Calculated properties

monoclinic ZrO2 in P21/c, Ti on Zr's site next to interstitial O, charge -1, spin 1/2, about C1 symmetry
functional: PBEsol on HSE06 geometries
remark: this charge is never the stable one
sum of O atomic spin populations: 1.03 electrons
sum of Ti atomic spin populations: 0.00 electrons
sum of Zr atomic spin populations: -0.03 electrons